- YTlGeI₆ (space group P312, trigonal): HSE06 hybrid DFT cell volume per atom 45 Å³/atom